{"formula": "Ga2O3 in the amorphous phase", "case": "Ga atom (neighbours O at 1.88, 1.90, 1.92 and 2.29 Å; nearest metal Ga at 2.63 Å; 2.8 Å from the defect) with the most spin in its sphere at an O vacancy holding one H (charge 0; as H on metal; the missing O was bonded to 3 Ga; nearest metals Ga at 1.7 Å, Ga at 1.9 Å, Ga at 2.1 Å, Ga at 2.8 Å and Ga at 3.1 Å)", "xc": "HSE06 on r²SCAN geometries", "remark": "a learned potential made the glass; this form is never the stable one in HSE06", "local s spin magnetization inside the PAW sphere [electrons]": 0.127, "p spin population ρp inside the atom's PAW sphere [electrons]": 0.080, "d-orbital spin population in the atom's PAW sphere [electrons]": 0.014}
{"formula": "an O vacancy with added N near the interface of amorphous Al2O3 on amorphous InGaZnO4", "case": "5.1 Å into the amorphous Al2O3 from interface 2", "xc": "HSE06", "remark": "one site in one model; this method missed its lab check", "Fermi contact coupling of 14N at the atom carrying the most spin, charge state +4 [MHz]": 45.9}